Simulation summary

| formula | system | theory | remark | adsorption energy prior to reaction (negative values indicate binding) [eV] | reaction energy after byproduct desorption, relative to the separated reactants [eV] | energy change on going from infinitely separated reactants to surface-bound products, before any desorb [eV] | volatile by-product desorption energy [eV] |
|---|---|---|---|---|---|---|---|
| α-cristobalite SiO2(101) with a single-silanol surface concentration of 4.9 × 10¹⁴ cm⁻² | reaction O-SiCl3* + H2O2 → O-SiCl2(OOH)* + HCl (co-reactant's ligand exchange; following O-H* + SiCl4 → O-SiCl3* + HCl; the grafted Si is bonded to one O of the surface), 1.63 nm² cell | HSE06-D3(BJ)//r²SCAN+rVV10 with a CCSD(T) cluster correction | not checked against measurements | -0.59 | -0.07 | -0.50 | 0.43 |